TaMo₃S₆Se₂ (P-6m2, #187), Cl(Se) center, site fraction 1/8 | r2SCAN+D3(BJ) | substitution energy -1.36 eV
In₃GaAs₄ (Pmm2, #25), Si(In) center (site 2 of 2), site fraction 1/12 | r2SCAN+rVV10+SOC (remark: doubtful: it includes the strain energy of another functional's geometry) | substitution energy 1.51 eV
HfZr₂PtSe₈ (P2/m, #10), As(Se) center (next to 2 Pt and 1 Zr), site fraction 1/16 | rev-vdW-DF2 (remark: doubtful) | substitution energy 0.83 eV
ZrTaMo₂S₈ (P-6m2, #187), Se(S) center (site 1 of 4), site fraction 1/32 | HSE06+D3(BJ) (remark: doubtful: it includes the strain energy of another functional's geometry) | substitution energy 0.57 eV
In₂Sb₂S₃Te₃ (R3m, #160), P(S) center (site 3 of 3), site fraction 1/12 | optB88-vdW (remark: doubtful: it includes the strain energy of another functional's geometry) | substitution energy 1.67 eV
SnGe₈Si₃ (P1, #1), Al(Ge) center (site 6 of 8), site fraction 1/16 | r2SCAN | substitution energy 0.42 eV
CaGa₄O₇ (C2/c, #15), Hg(Ga) center (site 2 of 2), site fraction 1/8 | MACE-MPA-0+D3(BJ) (machine-learned potential) | substitution energy 5.46 eV
H₂FePO₅ (C2/c, #15), Ni(Fe) center, site fraction 1/4 | optPBE-vdW (remark: not the ground state) | substitution energy 1.37 eV
ScInN₂ (Pmma, #51), As(N) center (next to 5 In and 1 Sc), site fraction 1/16 | PBEsol | substitution energy 3.15 eV
K2WO3S (P-1), Sb substituting for S, 1 in 4 | PBEsol | substitution energy 3.41 eV
Sr₂RhPd₃In₄ (C222, #21), Hg(In) center (site 2 of 3), site fraction 1/12 | r2SCAN | substitution energy 0.52 eV
V3Mo3B4 (C2), Cr substituting for V (6-fold site), 1 in 9 | rMS-RPBEl (remark: doubtful: it includes the strain energy of another functional's geometry) | substitution energy 1.12 eV
Pd₂₀Te₇ (R-3, #148), Bi(Pd) center (site 3 of 4), site fraction 1/20 | HSE06 | substitution energy 1.00 eV
Ba₄Ge₂O (P2₁/m, #11), Al(Ge) center (site 1 of 2), site fraction 1/8 | r2SCAN | substitution energy 1.21 eV
Mg₂RhAu (Fm-3m, #225), Mn(Rh) center, site fraction 1/8 | PBEsol | substitution energy 1.74 eV
MgSiO₃ (Imm2, #44), F(O) center (site 1 of 4), site fraction 1/18 | SevenNet-l3i5 (machine-learned potential) | substitution energy 0.06 eV
AgNO₃ (P2₁2₁2, #18), Cd(Ag) center, site fraction 1/8 | HSE06 (remark: doubtful: it includes the strain energy of another functional's geometry) | substitution energy 0.40 eV
In₃GaAl₂As₆ (Cm, #8), Sn(In) center (site 2 of 3), site fraction 1/9 | HSE06 (remark: doubtful: it includes the strain energy of another functional's geometry) | substitution energy 1.45 eV
Zr₂WMoS₈ (Pm, #6), Nb(Zr) center (site 2 of 2), site fraction 1/8 | rVV10 | substitution energy 0.51 eV
TiAl3-type Pd3In (I4/mmm), Bi substituting for Pd (site 2 of 2), 1 in 24 | PET-OMat-S (machine-learned potential) | substitution energy 1.02 eV
3R-CuAlO₂, Co(Al) center, site fraction 1/16 | HSE06 (remark: doubtful: it includes the strain energy of another functional's geometry) | substitution energy 4.24 eV
β-InSe (P6₃/mmc, #194), Te(Se) center, site fraction 1/16 | r2SCAN+rVV10 | substitution energy 0.54 eV
YAl₆ (P4/nbm, #125), Zr(Y) center, site fraction 1/4 | PBEsol | substitution energy 0.80 eV
hexagonal HfB₂, Rh(Hf) center, site fraction 1/8 | PBEsol | substitution energy 4.31 eV
Zr₃Pd₄ (R-3, #148), In(Pd) center (site 2 of 3), site fraction 1/16 | BEEF-vdW | substitution energy 0.95 eV
monoclinic InNbO₄, Ga(In) center, site fraction 1/4 | PBEsol | substitution energy -0.28 eV
TaMoN (P4/nmm), Sb substituting for Ta, 1 in 8 | r2SCAN+SOC | substitution energy 5.18 eV
Nb₄WC₂N₃ (P-6m2, #187), Mo(W) center, site fraction 1/4 | r2SCAN+SOC | substitution energy -0.15 eV
wurtsalt ZnZrN2 (P3m1), Ge substituting for N (6-fold site), 1 in 18 | AM05 (remark: doubtful: it includes the strain energy of another functional's geometry) | substitution energy 4.31 eV
MnSe (P4/nmm), Sb substituting for Mn, 1 in 16 | PET-OMat-S (machine-learned potential) (remark: doubtful: it includes the strain energy of another functional's geometry) | substitution energy 0.86 eV
CdZn₂SeTe₂ (Cm, #8), P(Te) center (next to 2 Cd and 2 Zn), site fraction 1/12 | r2SCAN+D4+SOC (remark: doubtful: it includes the strain energy of another functional's geometry) | substitution energy 1.22 eV
BaInP (Pnma, #62), Sb(P) center, site fraction 1/8 | PBEsol | substitution energy 0.39 eV